Simulation summary

HSE06 run on ordered AlSb0.75As0.25 (P-43m), substitutional Ge on the Al site (Ge_Al), ordered phase of the alloy finished: distance from the Ge atom to its nearest neighbour, Sb (charge -1) = 2.73 Å, displacement of the Ge atom from the lattice site (charge -1) = 0.09 Å